compound, system, theory, result
subsurface interstitial O under the stepped Rh(211) surface, "1.4 O atoms/nm², most stable site up to 2.15 Å deep", rev-vdW-DF2, largest displacement of a host atom 1.00 Å; strain energy of the host lattice 1.56 eV
F/ScSi(010) (Sc-terminated surface), "axes c < a < b, the most weakly bound atom of an adsorbed layer of 10.3 F atoms/nm² (6 per cell), with the others left on the surface, most stable site", rev-vdW-DF2, "largest displacement of a host atom (in the cell, from all its F atoms together) 0.95 Å; strain energy of the host lattice (in the cell, from all its F atoms together) 5.01 eV"
TS for B penetration into the Co/Si-terminated CoSi₂(110) surface, "B areal density 1.2 nm⁻², path endpoints: lowest-energy sites on the surface and up to 2.15 Å below it", rev-vdW-DF2, largest displacement of a host atom 1.17 Å; strain energy of the host lattice 1.48 eV
the transition state for diffusion of H into the Mo(111) surface, "the most weakly bound atom of an adsorbed layer of 9.7 H atoms/nm² (5 per cell), with the others left on the surface, between its most stable site on the surface and that up to 2.15 Å deep", rev-vdW-DF2, "largest displacement of a host atom (in the cell, from all its H atoms together) 0.30 Å; strain energy of the host lattice (in the cell, from all its H atoms together) 0.73 eV"